First-principles data

According to optB88-vdW, the PtLi2H6(1 1 1) surface (Fm-3m, cubic) (thickness t = 7.6 Å) has an E_vac − E_CBM of 2.94 eV.
According to r2SCAN meta-GGA, the (100) surface of PbCdSnTe3 (Imm2) (4.4 Å film) has an E_vac − E_CBM of 3.60 eV.
According to r2SCAN meta-GGA, the CuScSrTe3(0 1 0) surface (P2_1/m, monoclinic) (thickness t = 6.3 Å) has an E_vac − E_CBM of 3.75 eV.
At the HISS level, a (100) surface slab of TiBa2Se4 (~7 Å thick, indexed on the ordered crystal's axes, outermost Se replaced by S) shows an E_vac − E_CBM of 3.90 eV.
At the WC level, the (100) surface of RbMgSb (P4/nmm) (17.0 Å film) shows an E_vac − E_CBM of 2.59 eV.
At the r²SCAN+rVV10 level, the β-NaN3(10-10) surface (thickness t = 10.5 Å) shows an E_vac − E_CBM of 2.17 eV.
According to SCAN+rVV10, the GaIn2P2Sb(1 0 0) surface (I-4m2, tetragonal) (thickness t = 8.4 Å) has an E_vac − E_CBM of 4.07 eV.
According to DFT-LDA, the (100) surface of K2CaBr4 (C2/m) (12.2 Å film) has an E_vac − E_CBM of 2.04 eV.
According to r²SCAN+rVV10, the Zn5S2SeTe2(0 1 0) surface (Cm, monoclinic) (thickness t = 8.1 Å) has an E_vac − E_CBM of 3.29 eV.
According to r2SCAN meta-GGA, neutral antisite S on the Mo sublattice (S_Mo) in a sheet of MoWS4 (calculated in a cell of 24 atoms) has an E_vac − E_CBM of 5.01 eV.
According to r²SCAN+D3(BJ)-ATM, the TaInBaO5(1 1 0) surface (C2/c, monoclinic) (thickness t = 11.0 Å) has an E_vac − E_CBM of 2.31 eV.
At the DFT (PBEsol) level, the Sc2Te3(0 1 0) surface (P2_1/m, monoclinic) (thickness t = 4.1 Å) shows an E_vac − E_CBM of 4.26 eV.
According to PBEsol+D3, the InHg2CuSe4(0 1 0) surface (Cm, monoclinic) (thickness t = 4.2 Å) has an E_vac − E_CBM of 3.70 eV.
According to r²SCAN+rVV10, a two-dimensional (2D) nanosheet of SnW2S4Se2 (remark: doubtful) has an E_vac − E_CBM of 5.24 eV.
At the HISS+SOC level, the Al2InSb3(0 1 0) surface (Cc, monoclinic) (thickness t = 6.7 Å) shows an E_vac − E_CBM of 4.54 eV.
At the r²SCAN+rVV10 level, the ullmannite-type IrSbS(0 0 1) surface (thickness t = 9.0 Å) shows an E_vac − E_CBM of 4.67 eV.